Calculated properties

amorphous In-Zn-O with In:Zn = 1:1, O atom (of a hydroxyl; neighbours Zn at 2.04 Å (which has 4 O), In at 2.21 Å (6 O), In at 2.25 Å (6 O); H at 1.008 Å; 1.01 Å from the defect) at interstitial H (charge +1; as a hydroxyl; nearest metals In at 2.3 Å, Zn at 2.5 Å, In at 2.6 Å, In at 2.6 Å and In at 2.9 Å) | HSE06 ΔSCF on r2SCAN geometries (remark: a learned potential made the glass; without the cell's charged background, about 0.2 eV higher per unit of positive charge) | core-level O 1s binding-energy shift (relative to its element's mean in the defect-free film) 1.62 eV
electron-impact fragmentation of HfCl3(NH3) gas into the anion HfCl3⁻ and the cation NH3⁺ | ωB97M-V//ωB97X-D3(BJ) (remark: not checked against measurements) | thermochemical threshold energy at 0 K 9.81 eV
HfCuSiAs (space group P4/nmm), r2SCAN structure | LAK | ballistic conductance per area (across the (001) plane) 0.130 ×10¹⁵ S/m² | ballistic conductance per area (across the (100) plane) 0.311 ×10¹⁵ S/m² | ballistic conductance per area (across the (110) plane) 0.272 ×10¹⁵ S/m² | ballistic conductance per area (across the (101) plane) 0.296 ×10¹⁵ S/m² | ballistic conductance per area (across the (111) plane) 0.266 ×10¹⁵ S/m²
intermediate in the aqueous cleavage of the Si-O bond of Si(CH3)-O at a corner of the cage Si4O6, whose other corners bear H (a cluster model of a low-k organosilicate) by F⁻, 3 further explicit waters, etchant at 1 mol/L, associative path; at this point: adduct | ωB97M-V/SMD//B3LYP-D4 | Si-O Wiberg bond order (bond to the leaving group) 0.66 | intrinsic atomic orbital charge on the central Si 1.78 e | intrinsic atomic orbital charge on the leaving O -1.01 e | Si-F Wiberg bond order (new bond) 0.45